## CdHg₂Zn₃Se₃S₃ (Cm), 2/2 superlattice
PBE0@PBE results
theoretical VBM–CBM gap: 1.75 eV